* substitutional nitrogen (N_O) with additional fluorine near the a-SiO2/a-InGaZnO4 heterointerface, in the amorphous InGaZnO4, 1.3 Å away from interface 1: DFT-r2SCAN (remark: one site in one model; one charge is only metastable; the glass itself may hold the carrier; its depth differs with its charge; the same calculation in HSE06 missed its lab check) defect level (-1/-2) above E_V of a-InGaZnO4 1.66 eV
* O vacancy with added SH near the interface of amorphous Al2O3 on amorphous InGaZnO4, in the amorphous InGaZnO4, 0.2 Å away from interface 1: DFT-HSE06 (remark: one site in one model; a metastable level; the passivant doesn't stay bonded at the defect; an unsure charge correction; its depth differs with its charge; this method missed its lab check) defect level (+4/+3) above E_V of a-InGaZnO4 1.24 eV